tin silicide SnSi3 [Fmm2] by LDA → lowest zone-center optical phonon frequency (negative if imaginary) 98.41 cm^-1